When Ta on Si's site in β-Si3N4 (P63/m) (charge 0, spin 1/2, about Cs symmetry, nucleus: N with 3 Si at 1.74 to 1.76 Å, 3.16 Å from the atom with the most spin) is calculated with r²SCAN on HSE06 geometries, the e²Qq/h (¹⁴N) is -2.18 MHz and the atomic spin population (Voronoi partitioning) is 0.030 electrons.
When Si on N's site in wurtzite GaN (P63mc) (charge 0, spin 1/2, about C1 symmetry, nucleus: N with 4 Ga at 1.93 to 1.97 Å, 3.26 Å from the atom with the most spin) is calculated with r²SCAN on HSE06 geometries, the e²Qq/h (¹⁴N) is 0.34 MHz and the atomic spin population (Voronoi partitioning) is 0.074 electrons.
When a N self-interstitial in w-aluminum nitride (charge +1, spin 1, about Cs symmetry, nucleus: N with 4 Al at 1.84 to 1.91 Å, 2.78 Å from the atom with the most spin, mean of 6 alike) is calculated with r²SCAN on HSE06 geometries, the e²Qq/h (¹⁴N) is -0.39 MHz and the atomic spin population (Voronoi partitioning) is 0.032 electrons.